We ran r2SCAN on Ba3Cu4Si4 (space group C2/m) and found that its mean Bader charge (Ba) is 1.22 e, its mean Bader charge (Cu) is -0.32 e and its mean Bader charge (Si) is -0.60 e.